gaseous In(hfac) (name: (hexafluoroacetylacetonato)indium) was studied in G0W0@ωB97X-D3(BJ)//ωB97X-D3(BJ) (remark: not checked against measurements), where its E_B of occupied level 26 (numbered from the HOMO, degenerate levels grouped) equals 38.3 eV and its E_B of occupied level 27 (numbered from the HOMO, degenerate levels grouped) equals 41.0 eV.